Compound  Symmetry  Method  Remark  Formation energy [eV/atom]
AlMnNb  No. 194  MACE-MPA-0 (machine-learned potential)  -  -0.18
PS3F  No. 7  rev-vdW-DF2  -  -0.72
Cu4Ti3Nb2  No. 164  SevenNet-l3i5 (machine-learned potential)  -  -0.01
GaAg2ScS4  No. 1  DFT-PBEsol  -  -0.81
Mg5Ni6Al  Immm  mBEEF  doubtful: it includes the strain energy of another functional's geometry  -0.29
SbGaS2Se  No. 8  MS2  doubtful: it includes the strain energy of another functional's geometry  -0.37
Co3Fe5B8  No. 8  DFT-r2SCAN  doubtful  -0.23
Ni2MoW5  No. 115  DFT (LDA)  doubtful: it includes the strain energy of another functional's geometry  0.12
Ni2LaMgAs2  No. 164  AM05  doubtful: it includes the strain energy of another functional's geometry  -0.80
Mg4SSe2Te  No. 40  PET-OMat-S (machine-learned potential)  -  -1.17
Bi4Sb2Se9  No. 8  r²SCAN+rVV10  doubtful: it includes the strain energy of another functional's geometry  -0.38
NiCoFe5  No. 160  DFT-r2SCAN  doubtful  0.07